Computed values

GaTa4Se9 (P3m1, no. 156) | r²SCAN+rVV10 | magnetic moment: 0.00 μB/atom
K27NaLi4Si32 (R3, no. 146) | r²SCAN+rVV10 | magnetic moment: 0.00 μB/atom
Ba3GeO (R-3, no. 148) | r²SCAN+rVV10 | magnetic moment: 0.00 μB/atom
LaTiSbO6 (P312, no. 149) | r2SCAN meta-GGA | magnetic moment: 0.00 μB/atom
CsPt3In4Ga2 (P3m1, no. 156) | r²SCAN+rVV10 | magnetic moment: 0.00 μB/atom
BaSrCaH4F2 (I4mm) | r2SCAN meta-GGA | magnetic moment: 0.00 μB/atom
RePt8 (I4/mmm, no. 139) | r2SCAN meta-GGA | magnetic moment: 0.00 μB/atom
ZrSb (Cmcm, no. 63) | r2SCAN meta-GGA (remark: the magnetic order is undecided) | magnetic moment: 0.23 μB/atom
MnPd14PtS16 (C2) | r2SCAN meta-GGA | magnetic moment: 0.00 μB/atom
Rb5Mo4AsO16 (P-1, no. 2) | r2SCAN meta-GGA | magnetic moment: 0.00 μB/atom
Be2SiC2 (P-4m2, no. 115) | r²SCAN+rVV10 | magnetic moment: 0.00 μB/atom
pyrochroite manganese dihydroxide | r²SCAN+U+rVV10 | magnetic moment: 0.00 μB/atom
TlPbF3 (Pnma, no. 62) | HSE06 hybrid DFT | magnetic moment: 0.00 μB/atom
TiAl2Ge (I-4m2) | DFT-LDA | magnetic moment: 0.00 μB/atom
Rh2AgSn (Fm-3m, no. 225) | r2SCAN meta-GGA | magnetic moment: 0.00 μB/atom
CsTi2Ru4As2 (I4/mmm, no. 139) | r2SCAN meta-GGA | magnetic moment: 0.00 μB/atom